Calculated properties

According to DFT-r2SCAN, a Ga atom (bonded to 5 O; to 4 O without the defect; 3.59 Å from the defect) at an O vacancy holding one H (charge -1; as H on metal; the missing O was bonded to 2 In and 1 Ga; nearest metals In at 2.0 Å, In at 2.0 Å, In at 3.4 Å, In at 3.4 Å and In at 3.5 Å) in amorphous In-Ga oxide (In:Ga = 3:1) (remark: not checked against measurements; a learned potential made the glass; metals trap two of the electrons, and in HSE06 such forms are almost never as stable as charge +1; without the cell's charged background, about 0.2 eV higher per unit of positive charge; with the core hole its sign may differ) has a Ga 1s binding energy shift without final-state effects, relative to the Ga average in the defect-free film of -0.30 eV and an initial-state gallium 1s core-electron binding energy minus that of the same atom without the defect of -0.33 eV.
According to r2SCAN+rVV10 on r2SCAN geometries, a single interstitial Al atom in a-Y$_{2}$O$_{3}$ (charge state +3, averaged over cells) (remark: not checked against measurements; a learned potential made the glass; may be too low, as a lower state was found) has an E$_{m}$ (10 Å, from lowest-energy site) of 3.82 eV.
According to RPBE//rev-vdW-DF2, the reaction Rh(CH2CHCHCH2)* + O* → Rh* + CH2CHCHCH2O* on Rh(211) (remark: this method puts whole depositions too far uphill) has a ΔE$_{rxn}$ (species adsorbed separately) of 0.82 eV.
According to r2SCAN+rVV10, a ferroelectric o-phase (Pca21) ZrO$_{2}$ (001) layer between two grounded Mo-terminated MoN (0001) contacts (single-domain film of 8 cation layers, sharp interfaces, MoN (NiAs structure) strained to the film lattice, P relative to cubic fluorite) (remark: not checked against measurements) has a mean out-of-plane polar shift between the cation and anion sublattices in the bulk of 0.29 Å.
At the rev-vdW-DF2 on r2SCAN+rVV10 geometries level, single Mo atom on freestanding pristine monolayer 1H-MoSe$_{2}$ (remark: the same calculation in r2SCAN+rVV10 missed its lab check) shows an E$_{TS}$ − E$_{free}$ atom for penetration through the sheet of -0.92 eV.
At the optB86b-vdW on r2SCAN geometries level, solute Al atoms in Mo$_{2}$C in Pbcn, orthorhombic (rich limits from the elemental reference phases or the onset of spontaneous vacancy formation, neglecting secondary compound phases) (remark: the same calculation in r2SCAN missed its lab check) shows an activation energy for Mo-vacancy-mediated diffusion at equilibrium under Mo-rich conditions, referenced to the most stable site of 5.27 eV and an equilibrium activation energy Q for diffusion via Mo vacancies in the C-rich limit, measured from its lowest-energy site of 4.99 eV.
According to HSE06+D3(BJ), Cl on S's site near the interface of amorphous HfO2 on monolayer MoS2 (1.3 Å from interface 1 in monolayer MoS$_{2}$) (remark: one site in one model; a lower electronic state wasn't relaxed; includes a wider rearrangement of the stack; a broken-symmetry spin state; its depth differs with its charge; this method missed its lab check) has a trap level E$_{t}$(-2/-3) measured from E$_{V}$ of the MoS$_{2}$ monolayer of 1.95 eV.
At the optB88-vdW//rev-vdW-DF2 level, CH2C(O)CHCCH adsorbed on Sc/Si-terminated ScSi(010) (axes c < a < b) (remark: the same calculation in rev-vdW-DF2 missed its lab check) shows an energy of formation from CH$_{4}$(g), H$_{2}$O(g) and H$_{2}$(g) of 4.22 eV.
According to HSE06 + Boltzmann transport with a constant mean free path, CaAu$_{5}$ in F$\bar{4}$3m, cubic (r2SCAN-relaxed structure) (remark: the same calculation in r2SCAN missed its lab check) has a low-field ordinary Hall constant at 295 K (positive if hole-like) of -1.25 ×10⁻¹⁰ m³/C.
At the r2SCAN-D4//ωB97X-D3(BJ) level, the dissociation of gaseous Rh(OAc)$_{3}$ into Rh(OAc)$_{2}$ and OAc (remark: not checked against measurements) shows a dissociation energy at 0 K of 3.06 eV.
According to HSE06 on r2SCAN geometries, an O atom (bonded to 3 In and 1 Ga; 2.86 Å from the defect) at interstitial H (charge +1; as a hydroxyl; nearest metals In at 2.6 Å, In at 2.6 Å, In at 2.8 Å, Ga at 3.3 Å and In at 3.3 Å) in amorphous InGaZnO4 (remark: such values missed their lab check; a learned potential made the glass) has a C_Q (e²qQ/h) of ¹⁷O of 5.07 MHz.
At the a collision-limit estimate on PBE0-D3(BJ) level, the gas-phase reaction Si(CH2tBu)(OMe)3 → Si(OMe)3 + CH2tBu (remark: not checked against measurements) shows a log10 k$_{∞}$ (s⁻¹), upper bound, 200 °C of -20.7, a log10 k$_{∞}$ (s⁻¹), upper bound, 300 °C of -13.4 and a log10 k$_{∞}$ (s⁻¹), upper bound, 400 °C of -8.3.
At the transition-state theory on r2SCAN+rVV10 level, the reaction RuO2(OH)(μ-O)* + H2 → RuHO(OH)2(μ-O)* on methylated amorphous SiO2 (a model of SiOCH), with 2.8 Si-CH3 and 1.4 OH per nm², carrying the product of C-H* + RuO4 → C-(RuO4·H)* (10 Pa gas pressure, 1.45 nm² cell) (remark: not checked against measurements; one patch of a glass that a learned potential made; the product can fall back, so it assumes a further step that takes 1 s; the slab may have a lower form) shows a log10(r$_{net}$ / s⁻¹) per site at 150 °C, competing reactions neglected of -10.4, a log10(r$_{net}$ / s⁻¹) per site at 250 °C, competing reactions neglected of -7.9, a log10(r$_{net}$ / s⁻¹) per site at 350 °C, competing reactions neglected of -6.3 and a log10(r$_{net}$ / s⁻¹) per site at 450 °C, competing reactions neglected of -6.0.
According to r2SCAN ΔSCF on r2SCAN+rVV10 geometries, a surface Si atom (bonded to 2 Si and 4 Ti, and to C of the adsorbate; 0.2 Å above the adsorbate-free surface's top heavy atom) beside reacted InMe3 (split into C2H6In (on Si and Ti) and CH3 (on Si)) on bare (001) surface of C54-TiSi$_{2}$ (θ = 0.64 nm⁻²) (remark: its lab check passed, but had no case like this; the thin slab distorts; the surface is metastable, as it has a lower form; other products may be lower) has a Si 2p3/2 binding energy (referenced to the Fermi level, calibrated to one measured line) of 99.33 eV, a Si 2p3/2 binding energy shift relative to the substrate peak of 0.36 eV, a Si 2p3/2 XPS shift due to initial-state effects, measured from the substrate's own peak of 0.30 eV and a final-state (screening) contribution to the Si 2p3/2 binding energy shift from the substrate line of 0.06 eV.
At the DFT-r2SCAN level, GaAs (F-43m) with Se on 1.56% of the As sites (3.4×10²⁰ cm⁻³) (periodic array of neutral dopants, at the undoped r2SCAN lattice, no spin-orbit coupling) (remark: the same calculation in HSE06 missed its lab check; the sampled k-points may miss some valleys) shows a Fermi energy measured from the top of the valence band of 1.544 eV, an increase in the optical absorption threshold energy of 0.661 eV, an electron optical effective mass of 0.181 m_0 and an unscreened plasma frequency of 1.61 eV.
According to DFT (LDA), tetragonal (P42/nmc) ZrO2 with Gd on 12.5% of the cation sites and compensating vacancies on 3.12% of the O sites (clamped to the polar phase's (001) plane at -2% biaxial strain, in its own lowest orientation, one quasi-random Zr28Gd4O62 cell) (remark: not checked against measurements) has a mean optical dielectric constant of 5.44.